First-principles data

| Compound | Symmetry | System | Method | Remark | Surface energy [J/m2] |
|---|---|---|---|---|---|
| Y3Se2S | Immm | (010)-oriented surface | r2SCAN+rVV10 | - | 0.69 |
| V4MoMn | P4/mmm | (103)-oriented surface | r2SCAN | - | 2.56 |
| AgCuHgGeTe4 | I-4 | (213)-oriented surface | r2SCAN | - | 0.33 |
| Y3NiGa10 | Pmmm | (111)-oriented surface, spin-unpolarized | r2SCAN | - | 1.18 |
| Os | Fm-3m | (331)-oriented surface | r2SCAN | - | 3.41 |
| Y6Se2S | P21/c | (10-3) surface | r2SCAN | - | 0.92 |
| YRh3 | P6_3/mmc | (20-23)-oriented surface | r2SCAN | - | 2.02 |
| Sc2Co | I4/mcm | (321)-oriented surface | r2SCAN | - | 1.31 |
| Ni5GeO4(BO3)2 | Pmc2_1 | (110)-oriented surface | r2SCAN+U | - | 1.11 |
| α-Mg2C3 | - | (011)-oriented surface | r2SCAN | - | 0.89 |
| ZnAl2GeN4 | Pmn2_1 | (110)-oriented surface | r2SCAN | - | 2.03 |
| ZnIn2GeN4 | I-42m | (102) surface | r2SCAN+rVV10 | - | 1.88 |
| HoRh3Ge7 | R-3c | (11-20)-oriented surface | r2SCAN+rVV10 | - | 1.45 |
| UIr3B2 | P6/mmm | (21-31)-oriented surface | r2SCAN | - | 2.13 |
| Sc4GeSe2 | Cmcm | (130)-oriented surface | r2SCAN | - | 0.77 |
| MgZnO2 | P3m1 | (11-20)-oriented surface | r2SCAN | - | 1.35 |
| CsDyCdTe3 | Cmcm | (041)-oriented surface | r2SCAN+rVV10 | - | 0.40 |
| Si2TeSe | Pm | (10-1)-oriented surface | PBEsol | - | 0.17 |
| Cu2MgSiSe4 | I-42m | (001)-oriented surface | r2SCAN | may be polar | 1.12 |
| YHf3N4 | C2/m | (001) surface | r2SCAN | - | 1.97 |
| InSb | - | (110)-oriented surface | r2SCAN+rVV10 | - | 0.55 |
| ZnIn2SnO6 | R3 | (01-12)-oriented surface | r2SCAN+rVV10 | - | 1.58 |
| Na2Se2O7 | P-1 | (001)-oriented surface | r2SCAN | - | 0.23 |
| Mn2Pd5Cu | I4/mmm | (101)-oriented surface | r2SCAN | - | 1.52 |
| LiGaGeO4 | Imma | (110)-oriented surface | r2SCAN | - | 1.10 |
| LuNi4P2 | P4_2/mnm | (301)-oriented surface, spin-unpolarized | r2SCAN | - | 1.90 |
| GaSn2Bi | I-42d | (114)-oriented surface | r2SCAN | - | 0.53 |
| cubic perovskite KTaO3 | - | (100)-oriented surface | r2SCAN | - | 0.91 |
| wurtz-stannite Ag2HgGeS4 | Pmn21 | (230) surface | r2SCAN+rVV10 | perhaps lowered by a distortion | 0.39 |
| ZnMnTi2O6 | R3 | (10-14) surface | r2SCAN | - | 0.96 |
| Ga4AsP3 | Amm2 | (124) surface | r2SCAN+rVV10 | - | 1.00 |
| ScNi2Ga | Fm-3m | (331)-oriented surface, spin-unpolarized | r2SCAN | - | 1.68 |